| formula | symmetry | case | theory | shear-induced dilatation at 21% shear strain [%] | shear-induced dilatation at 24.5% shear strain [%] | shear-induced dilatation at 28% shear strain [%] | shear-induced dilatation at 31.5% shear strain [%] |
|---|---|---|---|---|---|---|---|
| gallium nitride | No. 186 | ordered alloy formed by replacing 1 out of every 8 Ga atoms with Al, wurtzite, charge-neutral Ga<sub>7</sub>AlN<sub>8</sub> supercell, space group P3m1, (10-10)[-12-10] shear, other stress components relaxed | r2SCAN | -1.4 | -1.9 | -2.8 | -3.8 |